DFT results

## clean Pd(111), surface Pd atom (bonded to H and 9 Pd; level with the adsorbate-free surface's top heavy atom; one of 2 alike) beside reacted HCl (split into Cl (on Pd) and H (on Pd)), 0.95 nm⁻² coverage
PBEsol ΔSCF on r2SCAN+rVV10 geometries results
remark: other products may be lower
core-level Pd 3d5/2 binding energy (from the Fermi level, calibrated to one measured line): 335.00 eV
core-level Pd 3d5/2 binding-energy shift (relative to the substrate's own line): -0.09 eV